First-principles data

Formula  Symmetry  Theory  Result
HgRbF2  Pm, no. 6  r2SCAN  electron DOS effective mass 0.94 m_0; conduction-band effective DOS at 300 K 2.3e+19 per cm³; energy separation to the next conduction band 2.02 eV; hole effective mass 2.1 m_0; mh* (DOS) 3.4 m_0; Nv at 300 K 1.6e+20 per cm³
TaCo9Al2  P4/mmm  r2SCAN  absolute value of the nuclear quadrupole coupling constant of aluminum 0.875 MHz; frequency of the uppermost Al NQR line 0.263 MHz
La2Ga3Al  Fmmm  r2SCAN  4p orbital population per Ga atom (occupied states) 2.3; occupied Ga 4p band centre relative to EF -2.16 eV; 3p orbital population per Al atom (occupied states) 2.1; occupied Al 3p band centre relative to EF -2.23 eV
AuCu4Dy  F-43m, no. 216  r2SCAN  enthalpy of formation -0.37 eV per atom
Bi4Mg2Ba3  C2/m, no. 12  r2SCAN+rVV10  main component Vzz of the EFG tensor at Mg -0.37 ×10²¹ V/m²; magnesium electric field gradient (EFG) asymmetry parameter 0.49; absolute value of the nuclear quadrupole coupling constant of magnesium 1.79 MHz; frequency of the uppermost Mg NQR line 0.515 MHz
Sr2NaSbBr8  P2/m, no. 10  r2SCAN+rVV10  electron effective mass 0.96 m_0
Ga2AuNiBa  P4/nmm, no. 129  r2SCAN  small-sphere absorption in water over the 400–700 nm range 24 μm²/μm³; small-sphere absorption in water over the 700–1350 nm range 5.0 μm²/μm³
K2CdZnCl6  R-3  r2SCAN+rVV10  calculated min. direct gap 2.97 eV